First-principles data

nitrogen incorporated in place of oxygen in an amorphous In-Zn-O network (In-to-Zn ratio of 1 to 3), at an O position whose bonds to Zn were 1.92, 1.96, 1.99 and 2.02 Å long before the defect was created
functional: HSE06
remark: a learned potential made the glass; not checked against measurements, and a related check on crystals missed; a single hole may be bound too weakly; one site in one model
donor ionization energy (0/+1): 0.08 eV
(-1/0) acceptor level below the conduction band: 0.30 eV
(0/+1) donor level above the valence band: 2.00 eV
acceptor ionization energy (-1/0): 1.78 eV

fluorine incorporated in place of oxygen in an amorphous In-Ga-O network (In-to-Ga ratio of 3 to 1), O site, original bond lengths 1.93 Å (Ga) and 2.14, 2.16, 2.27 Å (In)
functional: HSE06
remark: a learned potential made the glass; not checked against measurements; one site in one model
(-1/+1) transition level below the conduction band: -1.21 eV

O vacancy in amorphous In–Ga–Zn–O with a cation ratio In:Ga:Zn of 1:3:2, first shell of O site = 1 In + 1 Ga + 2 Zn, mean, n = 3 sites
functional: HSE06
remark: a learned potential made the glass; not checked against measurements; the RPA puts such levels lower in energy
(0/+2) transition level below the conduction band: 0.35 eV
energy of the conduction band minimum relative to the (+2/0) transition level, after any downhill hop at each charge: 0.25 eV
depth of the +2/0 charge-transition level below the conduction-band minimum, same site for both charge states: 0.35 eV

Cl on O's site in amorphous In-Ga-Zn oxide (In:Ga:Zn = 2:3:1), at an O site originally bonded to Ga at 1.84 Å, Ga at 1.85 Å, In at 2.16 Å
functional: r²SCAN
remark: a learned potential made the glass; not checked against measurements; one site in one model; the ion has left its site, so it's more like an interstitial near a neutral vacancy
(-1/+1) transition level below the conduction band: -0.49 eV